Calculated properties

compound, space group, case, functional, result
Rh2NiSe6, "C2/m, monoclinic", -, PET-OMat-S (machine-learned potential), shear modulus (VRH average) 35.08 GPa; Young's modulus (Voigt–Reuss–Hill average) 92.20 GPa; Voigt-Reuss-Hill Poisson ratio ν_VRH 0.314; isotropic aggregate VP 4.274 km/s; shear sound speed (polycrystalline) 2.226 km/s; Debye characteristic temperature from elastic data 276.7 K
Sc3GeN, "Pm-3m, cubic", at 12 GPa, r2SCAN, N(E) within ~0.2 eV of EF 0.499 states/eV per atom